Computed values

diamond (C), interstitial O, ground-state configuration along the migration path / DFT-HSE06 (remark: the same calculation in r2SCAN missed its lab check) / relaxation volume in charge state 0: 9.6 Å³
gas-phase abstraction from TiF4 by atomic hydrogen to form TiF3 and HF / PBE0-D3(BJ)//ωB97X-D3(BJ) (remark: the same calculation in ωB97M-V missed its lab check on transition metals' reaction enthalpies) / enthalpy of reaction at 298 K: -11.5 kJ mol⁻¹
an O vacancy with added F near the interface of amorphous SiO2 on amorphous InGaZnO4, 0.8 Å into the amorphous InGaZnO4 from interface 1 / DFT-r2SCAN (remark: one site in one model; a lower structure may be missing; includes a wider rearrangement of the stack; not checked against measurements) / binding energy (positive if bound) relative to interstitial F 3.8 Å into the amorphous SiO2, Fermi level at the VBM of amorphous InGaZnO4: 2.88 eV
Ru (space group P63/mmc), interstitial O at the basal ⟨a⟩ edge dislocation, Burgers vector 1/3⟨11-20⟩, line along ⟨1-100⟩, glide plane (0001), one defect per 9.3 Å of line / RPBE on PBEsol geometries (remark: the same calculation in r2SCAN missed its lab check in other metals) / Eb to the dislocation, positive if attractive: 2.42 eV
Nb2O5 in the amorphous state, reaction Nb-O + H2O → Nb-OH + H-O of one molecule with one Nb-O bond, one representative site, d(Nb–O) = 1.91 Å, ∠Nb–O–Nb = 151°, attacked Nb bound to 5 O, leaving O to 2 Nb / transition-state theory on r²SCAN+rVV10 (remark: not checked against measurements; a learned potential made the glass; other bonds change too; the search is unsure in glasses with a metal; includes the molecule's move from another atom, where it may react more easily; the attacked bond doesn't fully break; no tunnelling or back reaction) / common logarithm of the rate constant in s⁻¹ at T = 400 °C, given a molecule neighboring the bond: 2.5 / common logarithm of the rate constant in s⁻¹ at T = 900 °C, given a molecule neighboring the bond: 6.9
Al3Ti (space group #139), Ge-on-Al substitution, energetically preferred inequivalent site, rich-limit μ set by the bulk elements or by vacancies forming spontaneously, secondary compounds excluded / DFT-r2SCAN (remark: not checked against measurements) / dissolution energy of Ge from bulk Ge (Ti-rich): -0.64 eV / dissolution energy of Ge from bulk Ge (Al-rich): -0.05 eV
non-crystalline Si3N4 with 4.3 surface NH2 and 4.3 surface NH per square nanometer, reaction Mo(CO)6 → Mo(CO)5* + CO at a full inhibitor layer of 2,2,6,6-tetramethyl-3,5-heptanedione (enol) (bound by Hthd + NH2* → C11H19O2* + NH3; 1.7 per nm²), less one molecule per cell,, 1.16 nm² supercell, gas pressure 10 Pa / transition-state theory on optB88-vdW//r²SCAN+rVV10 (remark: not checked against measurements; its edge-sharing tetrahedra may be unusually reactive; one patch of a glass that a learned potential made; the reference layer relaxed to a lower form; the slab has a lower form; with estimated vibrations) / log10 of the net rate per site in s⁻¹ at 150 °C, ignoring competing reactions: -5.6 / log10 of the net rate per site in s⁻¹ at 250 °C, ignoring competing reactions: -4.6 / log10 of the net rate per site in s⁻¹ at 350 °C, ignoring competing reactions: -3.9
gas-phase reaction Sn(iBu)Cl3 → SnHCl3 + Me2C=CH2 / r²SCAN-D4//PBE0-D3(BJ) (remark: not checked against measurements) / reaction enthalpy at 298 K: 117.9 kJ mol⁻¹
single arsenic solute atom on a substitutional site 4.6 Å below the (110) surface of niobium / rev-vdW-DF2 / Δz of As from the topmost clean-surface atoms (positive outward): -4.58 Å / deviation of the arsenic atom from the regular lattice position: 0.01 Å / distance between As and the closest Nb atom: 2.85 Å / partial charge on As from Bader analysis: -1.06 e / largest atomic displacement in the host lattice: 0.06 Å
gas-phase dissociation InCpMe2⁻ (rearranged) → InMe2 + Cp⁻ / ωB97M-V//ωB97X-D3(BJ) (remark: not checked against measurements) / reaction energy for dissociation at 0 K: 1.33 eV
Mo thermal ALD on Mo(321) with Mo(C6H6)2 as the precursor and CH3OH as the co-reactant, doses: 10 Pa for 2 s then 100 Pa for 10 s, with 5 s purges / a mean-field microkinetic model on rev-vdW-DF2 (worse than guessing on published processes) (remark: this model missed its lab check; every site acts as a step edge in the model; the precursor already loosens a ligand as it lands; the model has no sink for the precursor's carbon, so any that stays limits growth; saturation is unsure, as dense layers rebuild the surface; no growth of Mo, with solid C favoured; that may be false, as this functional puts deposition too far uphill) / net areal density of Mo atoms added per cycle at 100 °C: 0.00 atoms/nm² / net areal density of Mo atoms added per cycle at 200 °C: 0.00 atoms/nm² / net areal density of Mo atoms added per cycle at 300 °C: 0.00 atoms/nm² / net areal density of Mo atoms added per cycle at 400 °C: 0.00 atoms/nm²
Al(CH3CH(CH2)CH3)Cl adsorbed on Al/Sc-terminated Al3Sc(111) / RPBE//rev-vdW-DF2 (remark: the same calculation in rev-vdW-DF2 missed its lab check) / energy of formation from Al(s), CH4(g), HCl(g) and H2(g): 1.51 eV
splitting of surface-bound Rh(CH3C(O)CHC(CH2)O)(C2H4)2 into surface-bound Rh(C2H4)2 and CH3C(O)CHC(CH2)O on rhodium(211) / harmonic transition-state theory on r²SCAN+rVV10//rev-vdW-DF2 (remark: the same calculation in rev-vdW-DF2 missed its lab check on barriers; a pose with a barely broken bond is lower; the slab's lower magnetic state isn't used) / log10 of the reverse rate coefficient in s⁻¹ per surface site at 300 °C, for unit coverages of the reacting species: 3.3
diamond cubic Si (space group Fd-3m), Ge on Si's site next to interstitial H, net spin 0 μB at charge +1 and 1 μB at charge 0 / HISS (remark: one charge is never the lowest (negative U); such barriers missed their lab check, and real ones can be far lower) / electron capture barrier from Marcus theory (initial charge state +1): 0.10 eV
gaseous Al(EtCp)(CH3)2, 10 Pa in 100 Pa of N2 / unimolecular rate theory on ωB97M-V//PBE0-D3(BJ) (remark: this method missed its lab check on main-group rates) / upper bound on the total one-step unimolecular decomposition rate constant, as log10(k/s⁻¹), at 100 °C: -12.0 / upper bound on the total one-step unimolecular decomposition rate constant, as log10(k/s⁻¹), at 200 °C: -6.6 / upper bound on the total one-step unimolecular decomposition rate constant, as log10(k/s⁻¹), at 300 °C: -3.1 / upper bound on the total one-step unimolecular decomposition rate constant, as log10(k/s⁻¹), at 400 °C: -0.6 / temperature giving an upper bound of 0.01 s⁻¹ on the total first-order rate constant for one-step unimolecular decomposition: 340 °C
gaseous CF3CH2OCF2CHF2, name: 1,1,2,2-tetrafluoroethyl 2,2,2-trifluoroethyl ether / r²SCAN-D4//ωB97X-D3(BJ) (remark: not checked against measurements) / adiabatic electron affinity (anion is a weakly bound complex of fragments): 1.10 eV / vertical electron detachment energy of the weakly bound anionic fragment complex: 5.06 eV
amorphous SiO2 with 4.1 OH per nm², reaction Mo(cht)(CO)3 → Mo(cht)(CO)2* + CO (Mo(cht)(CO)3 = tricarbonyl(cycloheptatriene)molybdenum) at a full inhibitor layer of acetic acid (bound by AcOH + OH* → C2H3O2* + H2O; 3.4 per nm²), 1.45 nm² cell / rev-vdW-DF2//r²SCAN+rVV10 (remark: not checked against measurements; a spectator ligand has slipped on or left its metal; a structure isn't fully relaxed; from a constrained structure, not a true saddle; one patch of a glass that a learned potential made; the slab has a lower form) / energy of the transition state with respect to the separated reactants: 1.72 eV / surface reaction barrier starting from the adsorbed state: 2.36 eV / TS energy on the inhibited surface relative to that on the uninhibited surface, each at its best site: 0.90 eV
monoclinic HfO2 (space group P21/c), interstitial Ti, in the lowest form on its migration path / DFT-r2SCAN (remark: not checked against measurements) / Ω_rel for q = +2 with EF at the valence-band maximum: 5.9 Å³ / trace of the relaxation volume tensor for q = +2, EF at the CBM: 7.7 Å³
H-passivated Ge(100)-2×1 with each dimer atom bonded to one H, reaction Ge2H6 → GeH2(GeH3)* + H*, 1.28 nm² supercell, gas pressure 10 Pa / transition-state theory on optB88-vdW//r²SCAN+rVV10 (remark: r2SCAN+rVV10 missed its lab check on sticking probabilities; with estimated vibrations) / log10 of the net rate per site in s⁻¹ at 150 °C, ignoring competing reactions: -13.2 / log10 of the net rate per site in s⁻¹ at 250 °C, ignoring competing reactions: -10.4 / log10 of the net rate per site in s⁻¹ at 350 °C, ignoring competing reactions: -8.6 / log10 of the net rate per site in s⁻¹ at 450 °C, ignoring competing reactions: -8.3
bare (100) face of TiN, reaction [C4H7O]* + Ru(PhEt)(Et-chd) → [C4H7O]Ru(PhEt)* + Et-chd (Ru(PhEt)(Et-chd) = (1-ethyl-1,4-cyclohexadiene)(ethylbenzene)ruthenium) at a full inhibitor layer of butanal (bound by butanal → C4H7O* + ½ H2; 5.6 per nm²), less one molecule per cell,, 1.78 nm² supercell, gas pressure 10 Pa / transition-state theory on r²SCAN+rVV10 (remark: not checked against measurements; from a constrained structure, not a true saddle; the true top may be higher; with estimated vibrations) / activation energy of the reaction from the adsorbed state, from the local Arrhenius slope at 250 °C: 2.81 eV / lg(A/s⁻¹) for the forward reaction of the adsorbed reactant, T = 250 °C: 13.9 / base-10 logarithm of the unimolecular rate constant from the adsorbed state in s⁻¹ at 250 °C: -13.2 / log10 γ (γ = reaction probability per collision) at 250 °C: -26.1
Rh4 adsorbed on single-layer 1T-PtSe2 / r²SCAN+rVV10 (remark: this method missed its lab check; reactions weren't searched for, so a lower one may exist) / ΔE (surface-bond-breaking vs lowest-energy intact configuration): -2.50 eV
the gas-phase reaction SiMe(NMe2)3 + H2O → Si(NMe2)3(OH) + CH4 / transition-state theory on ωB97M-V//PBE0-D3(BJ) (remark: not checked against measurements; the barrier from the reactants' complex may be much higher) / log10 of the pseudo-first-order rate coefficient (s⁻¹) at 200 °C under 100 Pa of the co-reactant: -20.7 / log10 of the pseudo-first-order rate coefficient (s⁻¹) at 300 °C under 100 Pa of the co-reactant: -16.8 / log10 of the pseudo-first-order rate coefficient (s⁻¹) at 400 °C under 100 Pa of the co-reactant: -14.0
Be–Rb pair (neutral atoms, isolated), lowest potential curve found, separated-atom asymptote set to zero / scalar-relativistic Hartree-Fock (remark: not checked against measurements) / potential energy of interaction with the atoms 0.1 Å apart: 10258.7 eV / potential energy of interaction with the atoms 0.125 Å apart: 7099.5 eV / potential energy of interaction with the atoms 0.15 Å apart: 5131.6 eV / potential energy of interaction with the atoms 0.2 Å apart: 2954.5 eV / potential energy of interaction with the atoms 0.25 Å apart: 1891.0 eV / potential energy of interaction with the atoms 0.3 Å apart: 1308.0 eV
silylation channel of the gas-phase TiBr4 + Si2Cl6 reaction leading to Ti(SiCl3)Br3 + SiBrCl3 / PW6B95-D3(BJ)//ωB97X-D3(BJ) (remark: not checked against measurements) / ΔH‡ (298 K, singlet path, vs. separated reactants): 185.5 kJ mol⁻¹
Ge/Ti co-substituted Pca2₁ Hf0.5Zr0.5O2 (Ge on 6.25% of cation sites, Ti on 6.25% of cation sites), fully relaxed Hf14Zr14Ge2Ti2O64 supercell, one special quasi-random structure / r²SCAN+rVV10 (remark: not checked against measurements; uncertain, as one strain is very soft) / isotropic aggregate bulk modulus, (KV + KR)/2: 176 GPa / G_VRH: 93 GPa
reduced-density amorphous InGaZnO4 (ρ = 4.75 g cm⁻³), O atom (neighbours Zn at 1.92 Å (which has 4 O), In at 2.00 Å (4 O), In at 2.08 Å (5 O); 2.39 Å from the defect) at an O vacancy (charge +2; the missing O was bonded to 3 In; nearest metals In at 2.4 Å, In at 2.6 Å, In at 2.9 Å, Zn at 3.1 Å and In at 4.0 Å) / r²SCAN with a full core hole (remark: such values missed their lab check; a learned potential made the glass) / change in oxygen K-edge X-ray absorption onset energy from that of the same atom without the defect: -0.70 eV / change in oxygen K-edge X-ray absorption centroid energy from that of the same atom without the defect: -0.34 eV
the gas-phase ion-pair formation e⁻ + MoSCl4 → MoSCl3⁺ + Cl⁻ + e⁻ / ωB97M-V//ωB97X-D3(BJ) (remark: not checked against measurements) / thermodynamic threshold energy at 0 K: 6.76 eV
interstitial H in amorphous In-Zn oxide (In:Zn = 1:3), 153-atom sample no. 2 / DFT-r2SCAN (remark: a learned potential made the glass; not checked against measurements; the RPA puts such levels lower in energy; the trap may ionise in a larger cell) / defect level +1/-1 below EC (positive = below the CBM), with each charge state at its minimum-energy site: -1.17 eV
amorphous oxide of In and Ga in the atomic ratio 1:5, O atom (bonded to 1 In and 3 Ga at 1.98 to 2.29 Å), melt-quench model no. 1, without defects / r²SCAN with semicore states (remark: such values missed their lab check; a learned potential made the glass; the sign means little, as η is near 1) / C_Q(¹⁷O): -0.82 MHz
product complex of the gas-phase reaction Al(CH3CH(CH3)O)(CH3)2 + Si(OH)(NH2)3 → Al(OSi(NH2)3)(CH3)2 + CH3CH(CH3)OH, singlet; second reactant: a molecular model of a silanol on nitride; surface modeled: silicon nitride / ωB97X-D3(BJ) / scissile Al–O bond distance: 1.94 Å / MBO of the Al–O bond that breaks in the reaction: 0.52 / scissile H–O bond distance: 2.59 Å / MBO of the H–O bond that breaks in the reaction: 0.00 / Al-O bond distance (bond that forms during the reaction): 1.76 Å / MBO(Al–O) for the bond formed during the reaction: 0.93
gas-phase reaction ScCp2(NEtMe) → ScCp2 + NEtMe / a collision-limit estimate on r²SCAN-D4//PBE0-D3(BJ) (remark: not checked against measurements) / log10 of the upper-bound first-order rate constant (s⁻¹) in the high-pressure limit at 200 °C: -11.6 / log10 of the upper-bound first-order rate constant (s⁻¹) in the high-pressure limit at 300 °C: -6.0 / log10 of the upper-bound first-order rate constant (s⁻¹) in the high-pressure limit at 400 °C: -2.0
product complex of the gas-phase ligand exchange Cu(P(CH3)3)(acac) + AlH3 → CuH(P(CH3)3) + AlH2(acac), singlet; acac: acetylacetonate / ωB97X-D3(BJ) / Al-O bond distance (bond that forms during the reaction): 1.85 Å / MBO(Al–O) for the bond formed during the reaction: 1.28